| Compound | Functional | Remark | Reaction energy with each species adsorbed separately [eV] |
|---|---|---|---|
| elementary step CH2CHC(O)CHCCHC* + O* → CHCHC(O)CHCCHC* + OH* on Ru(0001) | optB88-vdW//rev-vdW-DF2 | not checked against measurements | 0.54 |